compound	symmetry	method	wavenumber ν̃ of the most intense IR line [cm-1]	intensity of the strongest infrared line [km/mol]	sum of infrared (IR) band intensities [km/mol]	highest polar LO phonon frequency [cm-1]
Ge$_3$As$_2$P	C2/m	r2SCAN+rVV10 and r2SCAN	342	163	501	374
ytterbium magnesium nickel hydride (YbMgNiH$_4$)	P2$_1$3	r2SCAN	1495	1384	4962	1587
Na$_3$PS$_4$ (sodium thiophosphate)	I$\bar{4}$3m	r2SCAN	523	1325	2267	557
copper gallium aluminum telluride (Cu$_2$GaAlTe$_4$)	I$\bar{4}$	r2SCAN+rVV10 and r2SCAN	308	481	1194	318